Calculations on Lu4Ba3O9 in No. 155 with BEEF-vdW yield a mh* (harmonic average over directions) of 0.998 m0. As measured, ZnMoO4 (P-1) has a formation enthalpy of -1139.7 kJ/mol, or -1.9687 eV/atom. With hybrid DFT (HSE06), we obtain for wolframite-type zinc molybdate a formation enthalpy of -1.79 eV per atom. Calculations on titanium replacing manganese in RhMn4Ta in No. 216 (1/16 substitution) with MS2 (remark: doubtful: the average over energy may be far from the value at the Fermi level itself, and can even change the other way) yield a near-Fermi-level density of states (DOS, window half-width ≈ 0.4 eV) of 1.117 states/eV per atom. With DFT (r2SCAN), we obtain for a neutral vacancy on the barium sublattice in barium hexafluorosilicate in No. 225 (32 atoms per supercell) a computed largest gap near EF of 7.836 eV and a computed energy of the lowest unoccupied state relative to the highest occupied state of 0.000 eV.